Simulation summary

Compound  Space group  Case  Functional  Remark  Result
zinc(II) selenide  -  Sn dopant on a Zn site  r²SCAN  -  Q_Bader(Sn), q = +2 1.34 e; Q_Bader(Sn), q = +1 1.07 e; Q_Bader(Sn), q = 0 0.91 e
indium gallium zinc oxide  R3m  Ca dopant on a Ga site, ordered model, q = -1, n_def = 1×10²⁰ cm⁻³, without phonon-carrier scattering  HSE06 (partly with r2SCAN force constants) + T-matrix and Boltzmann transport  the same calculation in r2SCAN missed its lab check on dopants that give free carriers; the defect's scattering is probably a little low; the real, disordered material conducts heat much less well  average defect scattering rate of 0.5 THz phonons from the force-constant difference alone 0.0073 ns⁻¹; average defect scattering rate of 1 THz phonons from the force-constant difference alone 0.12 ns⁻¹; average defect scattering rate of 1.5 THz phonons from the force-constant difference alone 0.65 ns⁻¹; average defect scattering rate of 2 THz phonons from the force-constant difference alone 4.3 ns⁻¹; average defect scattering rate of 3 THz phonons from the force-constant difference alone 47 ns⁻¹; average defect scattering rate of 4 THz phonons from the force-constant difference alone 48 ns⁻¹
CH2 on the Si/Ti-terminated C54 TiSi2(131) surface (a < b < c setting)  -  -  optB88-vdW//rev-vdW-DF2  the same calculation in rev-vdW-DF2 missed its lab check  formation energy ΔEf with respect to gaseous CH4 and H2 0.39 eV
MoCl5 adsorbed on Mo(110) precovered with 7.1 CH3 per nm²  -  1.12 nm² cell  rev-vdW-DF2  this method missed its lab check on clean surfaces; the layer rearranges into a higher form than its reference, and a lower one may exist; an adsorbed state may be short-lived; it may split as it lands  change in E_ads with respect to the pristine surface (positive = less strongly bound) 4.23 eV
non-crystalline W4N  -  spin-degenerate calculation  PBEsol on rescaled r2SCAN cells  not checked against measurements; a learned potential made the glass  mass-to-volume ratio 17.65 g/cm^3
tetragonal (P42/nmc) ZrO2 with Mg on 3.12% of the cation sites and compensating vacancies on 1.56% of the O sites  -  clamped to the polar phase's (001) plane at -1% biaxial strain, in its own lowest orientation, one quasi-random Zr31MgO63 cell  r²SCAN  not checked against measurements  calculated E_gap (counting any defect levels) 4.53 eV
the reaction cyclo[CH(SiCl2)CHCHCHCH]* → (Cp)* + SiCl2* on Ni/Si-terminated NiSi(010) (axes b < a < c)  -  -  rev-vdW-DF2  -  length of the breaking Si-C bond in the transition state 2.23 Å; imaginary frequency of the transition state (magnitude, rigid slab) 133 1/cm; Bader charge on the adsorbate in the transition state (net) -1.31 e; ZPE(TS) − ZPE(reactant state) -0.04 eV
Rh(acac)3 on α-Al2O3(0001) bearing 15.3 nm⁻² bridging OH  -  non-dissociative adsorption, θ = 0.73 nm⁻²  r2SCAN+rVV10  -  E_def,surf 0.09 eV; E_def(adsorbate) 0.22 eV; interaction energy of adsorbate and substrate frozen in their adsorbed geometries -1.19 eV; adsorption energy contribution from nonlocal vdW correlation -0.72 eV
polar orthorhombic (Pca21) Hf0.5Zr0.5O2 with Mn on 3.12% of the cation sites and compensating vacancies on 1.56% of the O sites  -  stress-free, one quasi-random Zr16Hf15MnO63 cell  r2SCAN+rVV10  -  CN_eff(O) 3.4; average bond length of O 2.135 Å
methylated amorphous SiO2 (a model of SiOCH), with 2.8 Si-CH3 and 1.4 OH per nm²  -  WCl5 adsorbed, 1.45 nm² cell  transition-state theory on HSE06-D3(BJ)//r2SCAN+rVV10  not checked against measurements; one patch of a glass that a learned potential made; the slab may have a lower form  kB T² d ln k_des/dT for molecular desorption at 250 °C 0.92 eV; log10 k_des (k_des in s⁻¹) for desorption of the intact molecule at 150 °C 6.7; log10 k_des (k_des in s⁻¹) for desorption of the intact molecule at 250 °C 8.8; log10 k_des (k_des in s⁻¹) for desorption of the intact molecule at 350 °C 10.2; log10 k_des (k_des in s⁻¹) for desorption of the intact molecule at 450 °C 11.2
Al0.67Sc0.33N in the sodium chloride structure with Mg occupying 18.8% of the cation positions and 6.25% of the N positions left vacant to balance the charge  -  zero stress, one Al23Sc16Mg9N45 special quasirandom structure (SQS)  r2SCAN+rVV10  not checked against measurements  lattice parameter a 4.291 Å
single F-for-O substitution in an amorphous oxide with cation composition In:Ga:Zn = 1:3:6  -  O site with original O–Zn bond lengths of 1.93, 1.98, 2.00 and 2.11 Å, EF at the CBM, referenced to ½F2 and ½O2  HISS  a learned potential made the glass; not checked against measurements; one site in one model  formation energy in charge state +1 -0.31 eV; formation energy in charge state -1 0.39 eV